{"compound": "the gas-phase dissociative electron attachment e⁻ + WCl5(SMe) → WCl4(SMe)⁻ + Cl", "method": "r2SCAN-D4//ωB97X-D3(BJ)", "remark": "not checked against measurements", "thermochemical threshold energy at 0 K [eV]": -0.69}
{"compound": "BOF + F⁻ channel of DEA to gaseous BOF2", "method": "CCSD(T)//ωB97X-D3(BJ)", "remark": "not checked against measurements", "thermochemical threshold energy at 0 K [eV]": -0.25}
{"compound": "gas-phase DI channel e⁻ + BCl2(OSiH3) → 2e⁻ + BCl(OSiH3)⁺ + Cl", "method": "PBE0-D3(BJ)//ωB97X-D3(BJ)", "remark": "not checked against measurements", "thermochemical threshold energy at 0 K [eV]": 11.55}
{"compound": "electron-impact fragmentation of CH3OO gas into a rearranged OCH3⁺ cation and the atomic anion O⁻", "system": "parent molecule: methylperoxyl radical", "method": "B2GP-PLYP-D3(BJ)//ωB97X-D3(BJ)", "remark": "not checked against measurements", "thermochemical threshold energy at 0 K [eV]": 8.25}